Simulation summary

K2TaRuO6 in Fm-3m; BLYP (remark: not the ground state; doubtful: it includes the strain energy of another functional's geometry); E_f -2.10 eV per atom